At the r2SCAN level, Mg2ScNbO6 [R3, rhombohedral] shows a unit cell dimension a of 5.202 Å, a cell parameter along the c axis of 14.05 Å, a ρ_calc of 4.275 g cm⁻³ and a mean nearest-neighbour distance of 1.987 Å.
At the r2SCAN level, AuPt2Zn [I-4m2, tetragonal] shows a unit cell dimension a of 4.017 Å, a cell parameter along the c axis of 7.657 Å, a ρ_calc of 17.54 g cm⁻³, a mean nearest-neighbour distance of 2.775 Å, a minimum first-shell distance around Zn of 2.775 Å and a distance from Zn to its farthest first-shell neighbor of 2.840 Å.
According to r2SCAN, tetragonal PtS (at 6 GPa) has a unit cell dimension a of 3.427 Å, a cell parameter along the c axis of 6.108 Å, a ρ_calc of 10.52 g cm⁻³, a mean nearest-neighbour distance of 2.295 Å, a minimum first-shell distance around Pt of 2.295 Å and a distance from Pt to its farthest first-shell neighbor of 2.295 Å. As measured, PtS (cooperite, P42/mmc) at ambient pressure has a = 3.47, c = 6.1 Å. As measured, PtS (tetragonal, P42/mmc) at ambient pressure has a density of 10.25 g/cm³ (298 K).
According to r2SCAN, In3Al2AsSb4 [R3m] has a unit cell dimension a of 4.467 Å, a cell parameter along the c axis of 54.65 Å, a ρ_calc of 5.067 g cm⁻³, a mean nearest-neighbour distance of 2.682 Å, a minimum first-shell distance around In of 2.704 Å and a distance from In to its farthest first-shell neighbor of 2.833 Å.